amorphous SiO₂ with 4.1 × 10¹⁴ Si-CH₃ groups/cm², etch step (*O)2Si(CH3)2 + H2O(g) → (*O)2Si(CH3)(OH) + CH4(g) (H2O replacing CH3), at the Si that starts bonded to O at 1.64, O at 1.65, C at 1.84 and C at 1.85 Å, whose 1.85 Å bond breaks, 1.45 nm² cell by RPBE//r2SCAN+rVV10 (remark: r2SCAN+rVV10 missed its lab check on barriers; may include the release of crowding strain; one patch of a glass that a learned potential made; one site of one small amorphous model) => activation energy from the adsorbed state 2.30 eV